DFT results

DFT-PBEsol run on ordered Pd2In0.5Ga2.5 [#8] finished: average volume per atom = 16.7 Å³/atom
DFT (r2SCAN) run on ScZrN2 [P4/mmm] finished: average volume per atom = 11.7 Å³/atom